Simulation summary

Q: What does HSE give for a neutral Li vacancy (site 1 of 2) in Li2CaThTe4 (space group P2/m) (32-atom cell, from the pure elements) (remark: doubtful: it includes the strain energy of another functional's geometry)?
A: The E_form is 2.79 eV.

Task: estimate the r²SCAN result for the Si(i)⁰ defect in NiRuTa2Si2 (space group R3m) (24-atom supercell, elemental reference states) (remark: doubtful: a label or description may not fit the structure that was computed).
Answer: E_form 1.86 eV

Q: What does optB86b-vdW give for a neutral Hf-on-Pt antisite (site 3 of 4) in Hf2Pt9Bi (space group P4/mmm) (24-atom cell, from the pure elements) (remark: doubtful: it includes the strain energy of another functional's geometry)?
A: The E_form is 0.59 eV.

Task: estimate the HSE result for the Va(W)⁰ defect (4-fold site) in W2AgYO8 (space group C2/m) (24-atom supercell, elemental reference states).
Answer: E_form 17.00 eV

Q: What does HSE give for the Va(O)⁰ defect (3-fold site) in SnBi2CaO6 (space group R3) (40-atom supercell, elemental reference states)?
A: The E_form is 3.81 eV.

Q: What does SOGGA11 give for the Va(Sn)⁰ defect (3-fold site) in Sn4InNi2Y4 (space group P-1) (33-atom supercell, elemental reference states) (remark: doubtful: it includes the strain energy of another functional's geometry)?
A: The E_form is 2.51 eV.

Task: estimate the HSE result for the Ga(i)⁰ defect in GaIn3P3Sb (space group Amm2) (32-atom supercell, elemental reference states) (remark: doubtful: it includes the strain energy of another functional's geometry).
Answer: E_form 2.73 eV

Task: estimate the DFT-LDA result for a neutral Pd vacancy in KPdH (space group Cmcm) (36-atom cell, from the pure elements) (remark: doubtful: it includes the strain energy of another functional's geometry).
Answer: E_form 0.43 eV

Task: estimate the r²SCAN result for the Co(V)⁰ defect (next to 1 Co and 13 V) in CoV8 (space group I4/mmm) (27-atom supercell, Co-rich conditions).
Answer: E_form -0.41 eV

Q: What does HSE give for the Se(C)⁰ defect in SnZr4C2Se (space group P-6m2) (32-atom supercell, elemental reference states) (remark: doubtful: it includes the strain energy of another functional's geometry)?
A: The E_form is 1.10 eV.

Task: estimate the vdW-DF result for a neutral Ga vacancy (site 2 of 3) in Ga5AlN6 (space group C222) (24-atom cell, from the pure elements) (remark: doubtful: it includes the strain energy of another functional's geometry).
Answer: E_form 6.52 eV

Q: What does HSE give for a neutral Ti-on-V antisite in Hf2TiV2S10 (space group P-3m1) (45-atom cell, from the pure elements) (remark: doubtful: it includes the strain energy of another functional's geometry)?
A: The E_form is -1.35 eV.

Q: What does HSE give for the S(Pd)⁰ defect in Bi2Pd3S2 (space group I213) (28-atom supercell, elemental reference states) (remark: doubtful: it includes the strain energy of another functional's geometry)?
A: The E_form is 2.32 eV.

Q: What does r2SCAN+SOC give for a neutral Ga vacancy in Ti3Pt2Ga (space group P4/mmm) (24-atom cell, from the pure elements)?
A: The E_form is 2.82 eV.

Task: estimate the MACE-MPA-0 (machine-learned potential) result for a neutral S vacancy (site 5 of 5) in CdS (space group R3m) (40-atom cell, S-rich).
Answer: E_form 2.84 eV

Q: What does PET-MAD-S 1.6 (machine-learned potential) give for a neutral Y vacancy in La5Y3S8 (space group R-3m) (32-atom cell, from the pure elements)?
A: The E_form is 2.04 eV.